DFT results

We ran r2SCAN meta-GGA on O interstitial defect in amorphous InGaZnO$_4$ (settles as a peroxide anion when the defect charge is 0, O coordination 1.84 Å (Ga) and 2.18 Å (In), partner O coordination 1.98 and 2.02 Å (both Zn)) (remark: a learned potential made the glass; not checked against measurements, and a related check on crystals missed; a single hole may be bound too weakly; one site in one model) and found that its effective electron correlation energy (U) is -0.10 eV.
We ran HISS on an O vacancy near the interface of Al2O3 on Al0.25Ga0.75N(0001) (2.7 Å into the amorphous Al2O3 from interface 1, the Ga face, (0001), of Al0.25Ga0.75N against Al2O3, at a site bonded to 4 Al) (remark: one site in one model; includes a wider rearrangement of the stack; not converged with the cell's size; a lower structure may be missing; the same calculation in HSE06 missed its lab check) and found that its effective Hubbard correlation energy U of the defect at charge +1 is -1.89 eV.
We ran HISS on interstitial oxygen in amorphous indium gallium zinc oxide (In:Ga:Zn = 1:1:4) (at a site where it rests at charge 0 as a peroxide ion, with O bonded to Zn at 2.03 Å, Zn at 2.10 Å, Zn at 2.11 Å, and O bonded to Zn at 1.96 Å, In at 2.26 Å) (remark: a learned potential made the glass; not checked against measurements, and a related check on crystals missed; a single hole may be bound too weakly; one site in one model) and found that its effective electron correlation energy (U) is -0.92 eV.
We ran HSE06 hybrid DFT on a C₃≡Si• centre near the nitrided SiO$_2$/4H-SiC interfaces on the polar faces (0.7 Å into the 4H-SiC from interface 1, the Si face, (0001), of 4H-SiC against nitrided SiO2) (remark: one site in one model; this method failed its lab check) and found that its effective Hubbard correlation energy U of the defect at charge 0 is 1.30 eV.
When a near-interfacial H_i defect in a heterostructure of HfO$_2$/SiO$_2$ on Si$_{0.75}$Ge$_{0.25}$(001) epitaxially strained to Si (depth 6.6 Å in Si$_{0.75}$Ge$_{0.25}$ from interface 4 between its lower (001) face and SiO$_2$, coordinated by 2 Si at q = +1, by 1 Si at q = -1) is calculated with TASK (remark: one site in one model; the same calculation in HSE06 missed its lab check), the effective Hubbard correlation energy U of the defect at charge 0 is -0.16 eV.
We ran HSE06 (relaxed in HSE06) on interstitial oxygen in amorphous indium gallium zinc oxide (In:Ga:Zn = 2:3:1) (at the position where it settles into a peroxide moiety at charge 0, one O bridging In atoms at 2.11 and 2.17 Å, the other bridging In atoms at 2.12 and 2.12 Å) (remark: a learned potential made the glass; not checked against measurements, and a related check on crystals missed; one site in one model; a lower form of another sort isn't counted) and found that its effective electron correlation energy (U) is -0.63 eV.
When interstitial O in amorphous In-Ga-Zn oxide (In:Ga:Zn = 4:2:3) (at a site where it rests at charge 0 as a peroxide ion, with O bonded to Ga at 1.89 Å, Zn at 2.09 Å, and O bonded to Ga at 2.05 Å, Zn at 2.25 Å, In at 2.40 Å) is calculated with HSE06 hybrid DFT (remark: a learned potential made the glass; not checked against measurements, and a related check on crystals missed; a single hole may be bound too weakly; one site in one model), the effective electron correlation energy (U) is -1.50 eV.
We ran HSE06 hybrid DFT on interstitial oxygen in amorphous gallium zinc oxide (Ga:Zn = 1:2) (where, in charge state 0, a peroxide bond joins an O lying 1.89 Å from Ga and 2.03 Å from Zn to an O lying 2.05, 2.23 and 2.24 Å from three Zn atoms) (remark: a learned potential made the glass; not checked against measurements, and a related check on crystals missed; a single hole may be bound too weakly; one site in one model) and found that its effective electron correlation energy (U) is -0.27 eV.
We ran HISS on N on O's site in amorphous In-Ga-Zn oxide (In:Ga:Zn = 2:1:3) (at an O site originally bonded to Zn at 1.94 Å, Zn at 1.97 Å, In at 2.12 Å, In at 2.27 Å) (remark: a learned potential made the glass; not checked against measurements, and a related check on crystals missed; a single hole may be bound too weakly; one site in one model) and found that its effective electron correlation energy (U) is 0.13 eV.
When an O vacancy near the interface of amorphous HfO2 on amorphous InGaZnO4 (0.7 Å into the amorphous InGaZnO4 from interface 1, at a site bonded to 1 Hf + 1 In + 1 Zn) is calculated with TASK (remark: one site in one model; a nearby site is lower; a lower state of another sort isn't counted; a lower structure may be missing; the same calculation in HSE06 missed its lab check), the effective Hubbard correlation energy U of the defect at charge +1 is -0.26 eV.
When interstitial oxygen in amorphous indium gallium oxide (In:Ga = 2:1) (where the defect of charge 0 is a peroxide species, first O coordinated to Ga at 2.07 Å and In at 2.31 and 2.55 Å, second to In at 2.14 and 2.19 Å) is calculated with HSE06 (relaxed in HSE06) (remark: a learned potential made the glass; not checked against measurements, and a related check on crystals missed; one site in one model), the effective electron correlation energy (U) is -1.19 eV.
When interstitial molecular O$_2$ in amorphous Ga$_2$O$_3$ (mean of void-adjacent sites) is calculated with r2SCAN meta-GGA (remark: a learned potential made the glass; not checked against measurements, and a related check on crystals missed), the effective electron correlation energy (U) is -0.25 eV.